DFT results

Within r2SCAN + defect scattering theory, O at a vacancy of Ni near Ni on Al's site in Ni5Al3 [Cmmm] (replacing one 2b Al atom, with the a axis shorter than b) (remark: not checked against measurements; probably only metastable against splitting into two defects; another form has nearly the same energy; it's magnetic in only some functionals) is found to have a residual resistivity in the dilute limit (averaged over directions) of 39.3 μΩ cm per at.%, a residual resistivity in the dilute limit (along a) of 31.2 μΩ cm per at.%, a residual resistivity in the dilute limit (along b) of 53.4 μΩ cm per at.% and a residual resistivity in the dilute limit (along c) of 33.3 μΩ cm per at.%.

Within RPBE//rev-vdW-DF2, the reaction cyclo[CCCH2CHCCHCHCH]* → cyclo[CCCHCHCCHCHCH]* + H* on Rh(100) (remark: not checked against measurements) is found to have a reaction energy (each species adsorbed separately) of 0.18 eV.

Within RPBE//rev-vdW-DF2, the reaction Ni(dmap)2* + H* → Ni(dmap)* + Hdmap* on Al-terminated Ni2Al3(10-11) (Hdmap: 1-dimethylamino-2-propanol, dmap: 1-dimethylamino-2-propoxide) (remark: this method puts whole depositions too far uphill) is found to have a reaction energy (each species adsorbed separately) of 0.49 eV.

Within r2SCAN ΔSCF on HSE06 geometries, a Ga atom (bonded to 3 O at 1.83 to 1.89 Å and 1 N at 1.91 Å; bonded to the added N; 2.7 Å into the amorphous InGaZnO4 from the interface) at an O vacancy with added N (charge 0; spin moment 1 μB; 1.3 Å into the amorphous InGaZnO4 from the interface) in a stack of a-SiO2 on a-InGaZnO4 (remark: atoms' shifts narrowly missed their lab check; one small model of the interface; the mean of any spin-split line) is found to have a core-level Ga 2p binding-energy shift (relative to the mean line inside the amorphous InGaZnO4 without the defect) of -0.27 eV.

Mn replacing Ti (Mn(Ti)) in anatase (titanium(IV) oxide) (total magnetic moment 3 μB for q = 0 and 4 μB for q = -1) was studied in r²SCAN, where its mass-weighted displacement ΔQ between the charge states (0/-1) equals 1.41 amu^½ Å and its largest displacement of an atom between the charge states (0/-1) equals 0.11 Å.

Within TASK on r2SCAN geometries, the F-43m phase of BAs with Mg-for-B substitution at 6.25% of the B positions (doping level 2.3×10²¹ cm⁻³) (without spin-orbit coupling, periodic arrangement of neutral dopant atoms, undoped bulk r2SCAN cell dimensions) (remark: the same calculation in HSE06 missed its lab check) is found to have an optical effective mass (undoped host with as many holes in rigid bands) of 0.342 m_e and a unscreened plasma energy (undoped host with as many holes in rigid bands) of 3.03 eV.

Within PBEsol, the band of the Si-O stretch of O bonded to Hf and Si (one mode per cell) at the reacting site after the step O-H* + Si2Cl6 → O-Si(SiCl3)Cl2* + HCl (SiCl3 = trichlorosilyl) on hydroxyl-terminated monoclinic HfO2(-111) with 2.3 terminal and 2.3 bridged OH per nm² (1.3 nm² surface cell) (remark: not checked against measurements; the product may have lower forms) is found to have an infrared intensity (per cell, field normal to the surface) of 68 km/mol.

Within ωB97X-D3(BJ), the transition state of the gas-phase abstraction Ir(Me-amd)(CO)2 + CH3 → Ir(CH3NC(CH2)NCH3)(CO)2 + CH4 (doublet path; Me-amd: N,N'-dimethylacetamidinate) is found to have a magnitude of the imaginary frequency of 1708 cm-1, a total Hirshfeld charge on the first reactant's atoms of -0.03 e and a net spin population on the first reactant's atoms of 0.46.

Within HSE06 ΔSCF on r2SCAN+rVV10 geometries, a C atom (in C10H31N5Ta; bonded to 3 H and N; one of 10 alike) of reacted Ta(NMe2)5 (turned into C10H31N5Ta (with H from the slab, on O)) on (101) face of alpha-cristobalite SiO2 carrying 4.9 hydroxyls per square nanometre as single silanols (θ = 0.61 nm⁻²) (remark: not checked against measurements; other products may be lower) is found to have a core-level C 1s binding-energy shift (relative to C bonded to 3 H and N in gaseous Ta(NMe2)5) of 0.22 eV.

the gas-phase ion-pair formation e⁻ + SeH(hmds) → SeH⁻ + hmds⁺ (rearranged) + e⁻ (hmds: bis(trimethylsilyl)amido) was studied in PBE0-D3(BJ)//ωB97X-D3(BJ) (remark: not checked against measurements), where its thermochemical threshold energy at 0 K equals 6.04 eV.

an adsorbed I atom on the Si-terminated CoSi2(111) surface precovered with 9.0 Cl atoms/nm² (supercell area of 1.12 nm²) was studied in r2SCAN+rVV10//rev-vdW-DF2 (remark: the same calculation in rev-vdW-DF2 missed its lab check on clean surfaces; the surface itself rearranges; the layer rearranges into a higher form than its reference, and a lower one may exist; may include a further rebuilding of the surface), where its adsorption energy (negative if bound) equals -0.81 eV and its change in adsorption energy from the clean surface (positive if weaker) equals 1.83 eV.

Interstitial Rh (Rh(i)) diffusion in zirconium boride [P6/mmm] was studied in r²SCAN (remark: not checked against measurements; may not be converged with the cell's size), where its solution energy at the highest saddle (against bulk Rh) equals 10.30 eV.

CH3OH* → CH2OH* + H* on Ir(211) precovered with 1.8 CH2CHCH2/nm² (supercell area of 1.09 nm²) was studied in harmonic transition-state theory on rev-vdW-DF2 (remark: this method missed its lab check on clean surfaces' barriers; any barrier to entering the layer is left out), where its log10 of the reaction probability per collision from the gas (300 °C, if the layer doesn't block it) equals -1.3.

W on Ga's site in β-Ga2O3 [C2/m] (charge 0, spin 3/2, on the Ga site with 6 O at a mean 2.00 Å, about Cs symmetry, nucleus: Ga with 4 O at 1.83 to 1.87 Å, 3.43 Å from the atom with the most spin, mean of 2 alike) was studied in r2SCAN on HSE06 geometries, where its quadrupole coupling eQVzz/h of ⁶⁹Ga equals 15.0 MHz and its net spin on the atom (in its Voronoi cell) equals 0.004 electrons.

Within DD-PBE0 on HSE06 geometries, the Cl-Ti pair (Cl(C)–Ti(Si)) in 4H-carborundum (4H polytype, charge 0, spin 1/2, on the quasi-cubic site of C and the quasi-cubic site of Si, about Cs symmetry, nucleus: Si with 4 C at 1.84 to 1.94 Å, 2.7 Å from the atom with the most spin, mean of 2 alike) (remark: the ground state is unsure; the isotropic part lacks core polarization) is found to have an isotropic ²⁹Si hyperfine coupling a of -26.7 MHz and an axial ²⁹Si hyperfine coupling b (A∥ = a + 2b) of -0.94 MHz.

Within ωB97M-V//ωB97X-D3(BJ), the gas-phase dissociation SbH(tBu)2 → SbH(tBu) + tBu (remark: not checked against measurements) is found to have a bond dissociation energy at 0 K of 2.02 eV.

Within r2SCAN+rVV10//rev-vdW-DF2, the reaction Zr(N(CH3)2)3Cp(g) + 13/2 Al(CH3)3(g) → ZrAl3(s) + 7/2 Al(CH3)2Cp(g) + 3 CH3NCH2(g) + 14 H2(g) (remark: this method missed its lab check, putting depositions too far uphill) is found to have an electronic reaction energy of 11.34 eV, a reaction free energy with each gas at 1 bar (200 °C) of 2.88 eV, a reaction free energy with each gas at 1 bar (300 °C) of 1.60 eV and a reaction free energy with each gas at 1 bar (400 °C) of 0.29 eV.

An ordered monolayer of the phosphonic acid C8H19O3P (R-PO(OH)2 → RPO3* + H2, R = octyl) on clean Ni(111) (molecules packed at 4.81 per nm², 1 to a cell) was studied in BEEF-vdW on rev-vdW-DF2 geometries (remark: not checked against measurements; uncertain by about 0.2 μB), where its change in the ferromagnetic slab's spin moment on coating equals 0.7 μB per molecule.

Within LDA on r2SCAN+rVV10 geometries, a wurtzite-type Al0.67Sc0.33N(0001) capacitor with Ti-terminated TiN(111) electrodes at zero bias (8 cation planes thick, ordered alloy with zigzag chains of the rarer cation, rock-salt TiN strained to fit the film, abrupt single-domain model, with W in place of the metal of the electrode's first plane at its top interface, at the top electrode) (remark: the same calculation in r2SCAN+rVV10 missed its lab check; the electrode is strained by up to 5.6%; an electrode reconstructed; includes any change in the interface's bonding) is found to have a change in the electron barrier on polarization switching (pointing away from the electrode minus toward it) of -0.62 eV.

Within PBEsol on HSE06 geometries, Zn on Si's site next to interstitial Ni in diamond cubic Si [Fd-3m] (charge 0, spin 1, about C3v symmetry) (remark: the ground state is unsure) is found to have a net spin on all the Ni atoms of 0.46 electrons, a net spin on all the Si atoms of 1.38 electrons and a net spin on all the Zn atoms of 0.16 electrons.

The reaction O-H* + NbF5 → O-NbF4* + HF (first ligand exchange) on hydroxylated α-phase Al2O3(0001) at 15.3 bridging OH per nm² (cell area 1.37 nm²) was studied in r2SCAN+rVV10 (remark: other bonds change too), where its zero-point correction to the activation barrier (from the adsorbed state) equals -0.07 eV.

Within r2SCAN+rVV10//rev-vdW-DF2, the reaction Ru(cymene)(chd)* + O* → Ru(cyclo[C(C(CH3)2)CHCHC(CH3)CHCH])(chd)* + OH* on Ru(10-11) (chd: 1,3-cyclohexadiene, cymene: p-cymene) (remark: this method puts whole depositions too far uphill; an adsorbate's ring lies on the surface, and has nearly left its metal) is found to have a reaction energy (each species adsorbed separately) of -3.34 eV.

Within r²SCAN, Fe replacing Pb (Fe(Pb)) in antiferroelectric lead(II) zirconate (4-fold oxygen-coordinated 4g site, mean bond distance 2.50 Å) is found to have a unpaired electrons (charge +3) of 3, a unpaired electrons (charge +2) of 4, a unpaired electrons (charge +1) of 3, a unpaired electrons (charge 0) of 4, a unpaired electrons (charge -1) of 3 and a unpaired electrons (charge -2) of 2.

Within LAK on r2SCAN geometries, a Ga atom (bonded to 4 O at 1.85 to 1.86 Å) in amorphous In-Ga oxide (In:Ga = 1:2) (defect-free, quenched sample 6) (remark: such values missed their lab check; a learned potential made the glass; the sign means little, as η is near 1) is found to have a quadrupole coupling C_Q of ⁷¹Ga of -12.1 MHz.